DFT results

SevenNet-0 (machine-learned potential) gives a neutral Va_{C} center in TaC in I4/mmm (-1.6% biaxial (001) strain, 32-atom supercell, C-rich conditions) a ΔEf of 0.6 eV. DFT-PBEsol gives the (100) surface of KCuS2 in Cmcm (8.1 Å thin film) an average nearest-neighbor distance of 2.399 Å, a vertical distance between the film's topmost and bottommost nuclei of 5.513 Å and a shortest interatomic distance d_min of 2.177 Å.